Calculated properties

Calculations on a free-standing 2D crystal of BiFeSbTe₄ with MS2 yield a magnetization M of 0.5 Bohr magnetons per atom.
Calculations on NbMo₂TiO₈ (C2/m) with BLYP (remark: not the ground state) yield a magnetization M of 0.2 Bohr magnetons per atom.
Calculations on CuCoNb (Imma) (uniaxial strain ε = +1.2% along [001]) with r2SCAN yield a magnetization M of 0.7 Bohr magnetons per atom.
Calculations on PtFeGe₂ (P2₁) ((001) biaxial strain, ε = -2.4%) with WC yield a magnetization M of 0.0 Bohr magnetons per atom.
In the lab, Pt3Mn (Pm-3m) shows a saturation moment per atom of 1.03 μB (Cu3Au type, 77 K). Calculations on L12 Pt₃Mn with PBE yield a magnetization M of 1.1 Bohr magnetons per atom.
Calculations on CoMoTi₂ (P4/mmm) with PBE (remark: doubtful) yield a magnetization M of 0.1 Bohr magnetons per atom.
Calculations on TiTa8AlC6 (P-6m2) (-3% uniaxial strain along [11-20]) with PBE (remark: doubtful: the cells may differ in a second way, such as a distortion that only some of them made, so their differences needn't come from the stated change) yield a magnetization M of 0.0 Bohr magnetons per atom.
Calculations on Co2InNi (Cmmm) with PBE yield a magnetization M of 0.7 Bohr magnetons per atom.
Experimentally, SrRuO3 (orthorhombic) has a saturation moment per atom of 0.28 μB (low temperature). With optB88-vdW, we obtain for cubic SrRuO3 (Pm-3m) a magnetization M of 0.3 Bohr magnetons per atom.
With rev-vdW-DF2, we obtain for FeMnAsCl (Pmm2) a magnetization M of 1.0 Bohr magnetons per atom.
Calculations on MnLiO₂ (P1̄) ((001) biaxial strain, ε = -4.5%) with PBE+U yield a magnetization M of 0.0 Bohr magnetons per atom.
Calculations on FeNiC2O6 (R-3) with vdW-DF-cx (remark: not the ground state) yield a magnetization M of 0.2 Bohr magnetons per atom.
Calculations on 1T-CrSe₂ ((0001) biaxial strain, ε = -1.5%) with rev-vdW-DF2 yield a magnetization M of 0.7 Bohr magnetons per atom.
With PBEsol, we obtain for FeBiLaScO₆ (R3) (uniaxial strain ε = -1.5% along [0001]) (remark: not the ground state) a magnetization M of 0.5 Bohr magnetons per atom.
With PBE, we obtain for CuZn3O4 (C2/m) a magnetization M of 0.1 Bohr magnetons per atom.
Calculations on CuPr₂S₄ (I4/mmm) (pressure: 1 GPa) with PBEsol yield a magnetization M of 0.5 Bohr magnetons per atom.
Calculations on NaVSe2O8 (C2/m) with PBE+U yield a magnetization M of 0.0 Bohr magnetons per atom.
With PBEsol, we obtain for a free-standing 2D crystal of MnCl₂ a magnetization M of 1.7 Bohr magnetons per atom.
Calculations on V2O5 (I4/mmm) (on the lattice of Ta2O5) with PBE yield a magnetization M of 0.0 Bohr magnetons per atom.
With TPSS, we obtain for Mg₂Mn₆CN (P4/mmm) a magnetization M of 1.3 Bohr magnetons per atom.
Calculations on Ru2Ni (Fm-3m) (on the lattice of Fe2Ni) with revPBE yield a magnetization M of 0.0 Bohr magnetons per atom.
With PBE, we obtain for TaCrN2 (Imm2) a magnetization M of 0.2 Bohr magnetons per atom.
Calculations on Heusler Ni₂MnGe ([001] axis strained by +3%, remaining dimensions unchanged) with PBEsol yield a magnetization M of 1.0 Bohr magnetons per atom.
Calculations on PdNi7 (Pmmm) with LDA yield a magnetization M of 0.6 Bohr magnetons per atom.